When the band of the bend of H bonded to two Si (one mode per cell) at the reacting site after the step SiH2CH3* → SiH* + CH4(g) (at two bonded surface atoms (Si-SiH2CH3 and Si-H)) on Si(110) covered with hydrogen except at the reacting site (lateral cell size 1.3 nm²) is calculated with rev-vdW-DF2 (remark: the product may have lower forms), the harmonic frequency is 650 cm⁻¹.

When the band of the Al-O stretch of OH bonded to Al (mixed with the bend of OH bonded to Al; motion of the slab's own bonds; the 2nd highest in wavenumber of 3 such; one mode per cell) on a-Al2O3 with 7.2 surface OH sites per nm² (lateral cell size 1.1 nm²) is calculated with rev-vdW-DF2 (remark: such values missed their lab check in r2SCAN+rVV10; one small patch, and a learned potential made the glass), the harmonic frequency is 769 cm⁻¹.

We ran r2SCAN+rVV10 on the band of the Al-N stretch of NH2 bonded to Al (mixed with the motion of the slab's own bonds; one mode per cell) at the reacting site after the step N-H* + MoO2Cl2 → N-MoO2Cl* + HCl on AlN(10-10), with one NH2 on each top Al and one H on each top N (0.9 nm² cell) (remark: the product may have lower forms) and found that its harmonic frequency is 738 cm⁻¹ and its harmonic wavenumber after deuteration (H → D) is 710 cm⁻¹.

We ran ωB97X-D3(BJ) on gaseous NFCl2 (name: dichlorofluoroamine) and found that its ω_1 (harmonic, 6 modes in ascending order) is 295 cm⁻¹, its ω_2 (harmonic, 6 modes in ascending order) is 370 cm⁻¹, its ω_3 (harmonic, 6 modes in ascending order) is 459 cm⁻¹, its ω_4 (harmonic, 6 modes in ascending order) is 657 cm⁻¹, its ω_5 (harmonic, 6 modes in ascending order) is 784 cm⁻¹ and its ω_6 (harmonic, 6 modes in ascending order) is 931 cm⁻¹.

When the band of the O-H stretch of OH bonded to Hf and Zn (one mode per cell) at the reacting site after the step O-H* + ZnEt2 → O-ZnEt* + C2H6 on hydroxylated monoclinic HfO2(-111), with 2.3 terminal OH and 2.3 bridging OH per nm² (1.3 nm² cell) is calculated with r2SCAN+rVV10 (remark: such values missed their lab check in r2SCAN+rVV10; the product may have lower forms), the harmonic frequency is 3768 cm⁻¹, the Morse estimate of the anharmonic vibrational wave number is 3582 cm⁻¹ and the harmonic wavenumber after deuteration (H → D) is 2741 cm⁻¹.

When a pair made of Zr-site Ge and O-site N in m-zirconium(IV) oxide (charge +3, at a 3-fold site of O, C1 symmetry, local vibrational mode: the only one) is calculated with HSE06 at r2SCAN's lattice (remark: its lab check passed, but had no case like this), the harmonic vibrational frequency is 1059 cm⁻¹.

We ran r2SCAN on a vacancy of Si next to interstitial H in 4H-SiC [P63mc] (4H polytype, charge -3, Cs symmetry, local vibrational mode: the 2nd highest of 3 found about its light atoms, a bend or wag of H across its bond to C) (remark: further local modes may be missing) and found that its harmonic vibrational frequency is 1033 cm⁻¹ and its harmonic frequency with ¹³C replacing one ¹²C atom 1.10 Å from the defect's H is 1025 cm⁻¹.

We ran PBEsol at r2SCAN's lattice on H in an interstitial position in wurtzite gallium mononitride [P63mc] (charge -1, C3v symmetry, local vibrational mode: the 2nd highest of 2) and found that its harmonic vibrational frequency is 1195 cm⁻¹.

We ran RPBE at r2SCAN's lattice on a pair made of Si-site Ti and H in an interstitial position in beta-trisilicon tetranitride (charge -1, Cs symmetry, local vibrational mode: the 3rd highest of 8) and found that its harmonic vibrational frequency is 1357 cm⁻¹.

When the band of the Si-O stretch of OH bonded to Si (mixed with the motion of the slab's own bonds; the lower in wavenumber of 2 such; one mode per cell) at the reacting site before the step O-H* + SiH2I2 → O-SiH2I* + HI on amorphous SiO2 with 4.1 OH per nm² (1.5 nm² cell) is calculated with PBEsol (remark: such values missed their lab check in r2SCAN+rVV10; one small patch, and a learned potential made the glass; less sure, as it couples to atoms that were held), the harmonic frequency is 899 cm⁻¹.

When the band of the wag of SiH2 bonded to Ge and Si (mixed with the twist of SiH2 bonded to Ge and Si; one mode per cell) at the reacting site after the step Si2H6(g) → Si2H5* + H* (at neighbouring atoms of two dimers in one row (bare Ge and bare Ge)) on (2×1) reconstruction of clean Ge(001) (lateral cell size 2.6 nm²) is calculated with r2SCAN+rVV10 (remark: the product may have lower forms), the harmonic frequency is 667 cm⁻¹ and the harmonic wavenumber after deuteration (H → D) is 512 cm⁻¹.

We ran HSE06 at r2SCAN's lattice on interstitial H in InGaZnO4 [P2/m] (Ga and Zn ordered in rows, charge +1, C1 but nearly Cs symmetry, local vibrational mode: the 2nd highest of 3, a bend or wag of H across its bond to O) and found that its harmonic vibrational frequency is 876 cm⁻¹.

We ran HSE06 at r2SCAN's lattice on a pair made of O-site C and H in an interstitial position in β-gallium sesquioxide [C2/m] (charge -1, at a 3-fold site of O, Cs symmetry, local vibrational mode: the highest of 4, mainly a stretch of C-H) and found that its harmonic vibrational frequency is 3196 cm⁻¹.